Simulation summary

When the etch step *Mg + *OH + HBr(g) → *Mg-Br + H2O(g) (HBr turning OH into H2O; once the site has reacted with 1 HBr) on bare MgO(100) (1.41 nm² cell) is calculated with HSE06-D3(BJ)//r2SCAN+rVV10 (remark: not checked against measurements; includes a rearrangement after desorption), the desorption energy of the gas-phase product is 0.12 eV.
When the etch step (*Ge)2GeH2 + H(g) → (*Ge)GeH3 + *Ge• (H• breaking the Ge-Ge back bond; once the site has reacted with 1 H2) on Ge(100)-(2×1):H with one H per dimer atom (computational cell spanning 1.28 nm² in the surface plane) is calculated with HSE06-D3(BJ)//r2SCAN+rVV10 with a ωB97M-V cluster correction (remark: not checked against measurements), the reaction energy from separated reactants to product is -1.10 eV.
We ran DD-PBE0 on HSE06 geometries on Ga on Zr's site next to Ge on Zr's site in monoclinic ZrO2 (P21/c) (charge 0, spin 1/2, about C1 symmetry, nucleus: Ge with 6 O at 1.87 to 2.00 Å, part of the defect, 1.88 Å from the atom with the most spin) (remark: a lower, rearranged state exists) and found that its germanium-73 quadrupole coupling constant (QCC) is -11.5 MHz and its spin density integrated over the atom's Voronoi cell is -0.008 electrons.
When a single H substituting for one O in amorphous In–Ti oxide of composition In:Ti = 5:1 is calculated with HSE06 (remark: a learned potential made the glass; not checked against measurements), the standard deviation over vacancy sites of the energy change per H on trapping H from H2 gas, charge 0 for the empty and +1 for the filled vacancy, Fermi level at the conduction band minimum (CBM) is 0.42 eV and the standard deviation over vacancy sites of the energy change per H on trapping H from H2 gas, charge +2 for the empty and +1 for the filled vacancy, Fermi level at the conduction band minimum (CBM) is 0.55 eV.
We ran PBEsol on the open step edge parallel to [11-2] between (111) terraces of nickel disilicide (fluorite-type, stepped (375) surface, no reconstruction, full Si-Ni-Si terrace termination, terrace width = 9.5 Å, step height = 1 layer, minimum-energy edge (PBEsol, mid-range μ), CN_min = 5 (Si), Si excess = 1 per period vs bulk + terraces, values for Ni with CN = 6 (r_cut = 2.80 Å)) and found that its outward displacement from the bulk position normal to the vicinal surface is -0.16 angstrom, its mean signed deviation of bond lengths from their bulk values is -1.4 % and its εd − EF (occupied states only) is -2.89 eV.
When a pair made of a carbon substitutional on silicon and a titanium substitutional on silicon (C_Si–Ti_Si) in beta-trisilicon tetranitride (net magnetization 1 μB (q = -1), 0 μB (q = -2), metastable geometry for q = -2) is calculated with HSE06 + one-dimensional multiphonon theory (remark: it has rearranged away from the named sites; a lower electronic state was found; the carrier changes its orbital on the way; one vibration describes it poorly; from an extrapolated curve; such values missed their lab check badly, and real capture can be far faster), the direct non-radiative multiphonon capture cross-section for electrons at 300 K, defect initially in charge state -1 is 5.8e-18 cm², the direct non-radiative multiphonon capture cross-section for electrons at 150 K, defect initially in charge state -1 is 8.5e-19 cm², the direct non-radiative multiphonon capture cross-section for electrons at 450 K, defect initially in charge state -1 is 1.3e-17 cm², the electron capture coefficient Cn at 300 K by direct multiphonon capture, initial charge state -1 is 8e-11 cm³/s and the activation energy of the electron capture cross-section near 300 K, charge state -1 is 0.06 eV.
We ran DD-PBE0 on HSE06 geometries on La on Al's site next to interstitial O in alpha-Al2O3 (R-3c) (charge +2, spin 1, about C1 symmetry) and found that its N↑ − N↓ summed over all Al atoms is -0.02 electrons, its N↑ − N↓ summed over all La atoms is 0.02 electrons and its N↑ − N↓ summed over all O atoms is 2.00 electrons.
When the dissociation of adsorbed SiHCl3 into adsorbed SiHCl2 and Cl on the Si/Ti-terminated Ti5Si3(0001) surface is calculated with harmonic transition-state theory on rev-vdW-DF2 (remark: this method missed its lab check on barriers; the saddle has no imaginary mode on a rigid slab; the program warned about an electronic state; the barrier may be too low, as DFT didn't follow the whole path; it probably has a faster way to split), the log10 of the reactive uptake coefficient per gas-surface collision at T = 300 °C is 0.0.
When a rhenium substitutional on gallium (Re_Ga) in β-gallium sesquioxide (charge +3, spin 1/2, on the Ga site with 6 O at a mean 2.00 Å, about Cs symmetry, nucleus: Ga with 4 O at 1.80 to 1.99 Å, 3.44 Å from the atom with the most spin) is calculated with HSE06 (remark: the isotropic part lacks core polarization), the ⁶⁹Ga isotropic hyperfine coupling is 6.69 MHz and the anisotropic part (A∥ − a_iso)/2 of the ⁶⁹Ga hyperfine interaction is 0.37 MHz.
When the cleavage of the Si–Si bond in the Si cluster model Si(OH)3-SiH(SiH3)2 by aqueous OH⁻ (3 additional explicit water molecules, 1 M etchant, associative mechanism) is calculated with LC-ωPBE-D3(BJ)/SMD//B3LYP-D4 (remark: this method missed its lab check; the change with temperature is unreliable), the per-bond log10 TST rate (rate in s⁻¹) for 1 M etchant at T = 80 °C is 4.8.
We ran r2SCAN+rVV10 on the reaction BH2* → BH* + H* (decomposition of an adsorbed fragment; the group's H moves to a surface C atom that is bonded to its site) at two bonded surface atoms (C-BH2 and bare C) on otherwise hydrogen-terminated diamond (110) (calculated in a cell of 1.07 square nanometers) (remark: this method missed its lab check on barriers; other bonds change too; the surface rearranged as it relaxed) and found that its activation energy is 1.24 eV and its activation barrier for the reverse reaction is 1.03 eV.
We ran r2SCAN on P on Te's site in zinc-blende CdTe (F-43m) (in its lowest form at each charge) (remark: not checked against measurements) and found that its isotropic elastic dipole in charge state -1 with the Fermi level at the VBM (positive for lattice expansion) is -6.0 eV.
When the reaction O-H* + AlMe3 → O-AlMe2* + CH4 (first ligand exchange) on α-quartz SiO2(0001) with 9.7 geminal silanols per nm² (1.44 nm² cell) is calculated with transition-state theory on ωB97M-V//r2SCAN+rVV10 (remark: r2SCAN+rVV10 missed its lab check on barriers), the base-10 logarithm of the rate constant (s⁻¹) at 300 °C, with the adsorbed state as the initial state is 6.2 and the base-10 logarithm of the rate constant (s⁻¹) at 400 °C, with the adsorbed state as the initial state is 7.1.
We ran HSE06-D3(BJ)//r2SCAN+rVV10 on the reaction Mn(THF)2* + 2 Cl* → Mn vacancy + MnCl2(THF)2(g) at a top Mn atom (originally bonded to 5 Cl) on MnCl2(10-14) (simulation cell with a 1.58 nm² cross-section parallel to the surface) (remark: not checked against measurements; a state may be metastable) and found that its desorption energy of the etching product is 2.62 eV.
We ran HSE06 on r2SCAN geometries on an O atom (bonded to 4 In; 3.34 Å from the defect) at an O vacancy with one H 2.3 Å away (charge -1; as H on metal; the missing O was bonded to 1 In and 2 Zn; the metals nearest to the vacant site are Zn at 1.5 Å, Zn at 1.6 Å, In at 1.8 Å, In at 3.0 Å and In at 3.7 Å) in amorphous InZnO_x (In/Zn = 5/1) (remark: such values missed their lab check; a learned potential made the glass; it may ionize in a larger cell; metals trap two of the electrons, and in HSE06 such forms are almost never as stable as charge +1) and found that its ¹⁷O NMR quadrupolar coupling parameter C_Q is 2.24 MHz.
We ran B2GP-PLYP-D3(BJ)//ωB97X-D3(BJ) on the gas-phase dissociative ionization e⁻ + Ti(SiMe3)(OMe)3 → Ti(OMe)3 + SiMe3⁺ + 2 e⁻ (remark: not checked against measurements) and found that its thermodynamic energy threshold E_thr at 0 K is 8.34 eV.
We ran r2SCAN on interstitial H in amorphous In-Hf-O with an In/Hf atomic ratio of 5/1 (charge -1, hydroxyl O bonded to In at 2.25, 2.31 and 2.36 Å, next O at 1.96 Å from H) (remark: a learned potential made the glass; this method's wavenumbers just missed their lab check) and found that its O-H stretching mode frequency (harmonic) is 3538 cm^-1, its R_O-H is 0.976 angstrom and its net Bader charge of H is 0.59 e.
We ran rev-vdW-DF2 on an isolated Nb adatom on clean β-Mo2N(001) (remark: the same calculation in r2SCAN+rVV10 missed its lab check on metal adatoms; the adatom is metastable, as it's lower once it enters or rearranges the surface) and found that its adatom binding energy relative to the free atom (negative = bound) is -5.775 eV.
We ran r2SCAN on HSE06 geometries on a tin substitutional on phosphorus (Sn_P) in zincblende gallium monophosphide (charge 0, spin 1/2, about C1 symmetry, nucleus: Ga with 3 P at 2.33 to 2.34 Å and 1 Sn at 2.66 Å, 2.66 Å from the atom with the most spin) (remark: the isotropic part lacks core polarization; in a test radical the isotropic part was over 25% off the all-electron value) and found that its ⁶⁹Ga isotropic hyperfine coupling is 70.2 MHz and its anisotropic part (A∥ − a_iso)/2 of the ⁶⁹Ga hyperfine interaction is 56.7 MHz.
When reacted O3 (split into O2 (on Pt) and O (on Pt)) on clean Pt(111) (adsorbed at an areal density of 0.94/nm²) is calculated with r2SCAN on r2SCAN+rVV10 geometries (remark: other products may be lower), the work function after adsorption is 5.97 eV.
When a metal with a share of the trapped electrons at an O vacancy (charge 0) in amorphous mixed oxide of indium, gallium and zinc in the atomic proportions 2:1:1 is calculated with HSE06 on r2SCAN geometries (remark: such values missed their lab check, which had only other elements; a learned potential made the glass; some sites may ionize in a larger cell; some sites include a lasting rearrangement of the glass), the ¹¹⁵In NMR quadrupolar coupling magnitude abs(C_Q), averaged over the 10 sites with 5 In–O bonds each is 233 MHz.
We ran PBEsol on Si at the Σ5 (001) twist grain boundary in bcc W (1.0 solute atoms per nm²) (remark: the same calculation in r2SCAN missed its lab check) and found that its segregation energy at the most stable site, relative to the most stable site in bulk W (negative = bound) is -1.41 eV.
We ran rev-vdW-DF2 on the reaction HCHO* → CH2* + O* on Rh(111) precovered with 1.3 hfac per nm² (1.57 nm² cell, hfac: hexafluoroacetylacetonate) and found that its breaking C-O bond distance at the TS is 2.08 angstrom, its imaginary frequency of the transition state (magnitude, rigid slab) is 413 cm^-1, its net adsorbate charge at the transition state from Bader analysis is -0.61 e and its ZPE correction to the forward barrier is -0.08 eV.
We ran transition-state theory on RPBE with r2SCAN+rVV10's prefactor on an isolated Co adatom at a close-packed step edge of Ir(100) (remark: the same calculation in r2SCAN+rVV10 missed its lab check on barriers) and found that its terrace diffusion hop rate per path at 25 °C is 0.020 s⁻¹, its terrace diffusion hop rate per path at 100 °C is 16 s⁻¹, its terrace diffusion hop rate per path at 250 °C is 32000 s⁻¹ and its terrace diffusion hop rate per path at 400 °C is 2.2e+06 s⁻¹.
We ran r2SCAN on a pair made of a zinc substitutional on gallium and a vacant arsenic site (Zn_Ga–Va_As) in CuAu-I ordered In0.5Ga0.5As (ordered alloy, lowest-energy configuration for each charge state) (remark: one charge would lose its carrier to a band; not checked against measurements) and found that its (2+/0) transition level above the valence band is -0.22 eV, its pressure coefficient of the (+2/0) transition level relative to the valence band maximum is -110 meV/GPa and its rate of change with pressure of EC − ET for the (+2/0) level is 206 meV/GPa.
We ran harmonic transition-state theory on RPBE//rev-vdW-DF2 on the dissociation of adsorbed Al(N(CH3)2)F2 into adsorbed AlF2 and adsorbed N(CH3)2 on Al/Ru-terminated RuAl(110) and found that its log₁₀ of the forward rate constant kf (s⁻¹) at 200 °C is 5.2, its log₁₀ of the forward rate constant kf (s⁻¹) at 300 °C is 6.5, its log₁₀ of the forward rate constant kf (s⁻¹) at 400 °C is 7.3, its lg(k_rev/s⁻¹) at 300 °C, site-normalised, unit coverages is 10.4 and its log10 of the reactive uptake coefficient per gas-surface collision at T = 300 °C is -2.7.
When a free-standing (111) slab of polar orthorhombic (Pca21) HfO2 with 6 cation layers (polar c axis, 1 OH⁻ and 1 H⁺ on the positive and negative faces respectively, doping 2 Al_Hf and 1 O vacancy per 45 Å², dopants at the negative-face surface cation layer) is calculated with r2SCAN on r2SCAN+rVV10 geometries (remark: the same calculation in r2SCAN+rVV10 missed its lab check; includes a lasting rearrangement of the host; the doped film is only metastable with the dopants in the middle), the E(Al in the given layer) − E(Al at the film center) is -0.778 eV per Al.
When the aqueous cleavage of the Si-O bond of SiF3-OGe(OH)3 (a cluster model of SiGe's oxide) by H3PO4 (3 further explicit waters, etchant at 1 mol/L, associative path) is calculated with ωB97M-V/C-PCM//B3LYP-D4 (remark: this method missed its lab check), the ΔG of TS1 for Si-O bond formation at 25 °C with respect to the separate reactants is 9.9 kJ mol⁻¹ and the G(first intermediate, adduct) − G(separated reactants) at 25 °C is -0.8 kJ mol⁻¹.
We ran r2SCAN with a full core hole on the O atom (of those within 4 Å) whose 1s level changes most at an O vacancy (charge +2) in low-density a-InGaZnO4 model with ρ = 5.24 g·cm⁻³ (remark: such values missed their lab check; a learned potential made the glass; some sites aren't minima in HSE06; most sites include a lasting rearrangement of the glass) and found that its site-averaged O K-edge XANES onset energy (3 sites with 2 In, 1 Ga, and 1 Zn nearest neighbors, 0.25 Mb cross-section criterion, 1 eV broadening, energy scale aligned with the measured ZnO peak) is 531.44 eV, its mean O K-edge onset energy of the 4 sites coordinated by 2 In and 1 Zn (at a cross section of 0.25 Mb, 1 eV broadening, aligned to the experimental ZnO peak) is 531.15 eV, its mean O K-edge onset energy of the 3 sites coordinated by 2 In and 2 Zn (at a cross section of 0.25 Mb, 1 eV broadening, aligned to the experimental ZnO peak) is 531.57 eV, its site-averaged O K-edge XANES onset energy (5 sites with 1 In, 1 Ga, and 1 Zn nearest neighbors, 0.25 Mb cross-section criterion, 1 eV broadening, energy scale aligned with the measured ZnO peak) is 531.49 eV, its site-averaged O K-edge XANES centroid (35 sites, range 528–548 eV, broadening 1 eV, aligned to the experimental ZnO peak) is 538.49 eV and its lowest O K-edge XAS centroid among 35 sites (528–548 eV window, 1 eV broadening, aligned to the experimental peak of ZnO) is 537.78 eV.
When a Ga atom (bonded to 4 O; 3.74 Å from the defect) at an O vacancy holding one H (charge +1; as H on metal; the missing O was bonded to 3 Ga; nearest metals Ga at 1.8 Å, Ga at 2.1 Å, Ga at 2.9 Å, Ga at 3.1 Å and Ga at 3.7 Å) in amorphous GaZnO_x (Ga/Zn = 5/1) is calculated with HSE06 on r2SCAN geometries (remark: such values missed their lab check; a learned potential made the glass; includes a lasting rearrangement of the glass), the NQCC C_Q for Ga-71 is 8.4 MHz.
We ran r2SCAN+rVV10 on the etch step (*Ge)(*Si)(*SiF)GeF + HF(g) → (*Ge)(*SiF)GeF2 + *SiH (HF breaking the Ge-Si back bond) on F-covered Si0.5Ge0.5(100) surface (2×1, 1 F on each dimer atom) (reacting Ge (pre-reaction bonds Ge–F 1.75, Ge–Si 2.40/2.47, Ge–Ge 2.44 Å), 2.40 Å bond broken, 1.22 nm² slab cell) (remark: one random arrangement of the alloy) and found that its bond length d_Ge–F in the product for the bond formed in the reaction is 1.74 angstrom and its bond length d_Si–H in the product for the bond formed in the reaction is 1.49 angstrom.
We ran r2SCAN+rVV10 on the reaction In-O + H2S → In-SH + H-O of one molecule with one In-O bond in amorphous In2O3 (at one 2.36 Å bond picked for a low transition state, with the attacked In bonded to 6 O, and the leaving O to 4 In at angles of 93°, 93° and 134° to the bond, in the product) (remark: a learned potential made the glass; other bonds change too; the molecule falls apart with no barrier) and found that its In–O distance (attacked atom to leaving atom) is 3.36 angstrom, its In(attacked)–S(molecule) distance is 2.56 angstrom, its distance between the S of the molecule and the transferred H is 2.21 angstrom and its distance between the leaving O and the transferred H is 0.99 angstrom.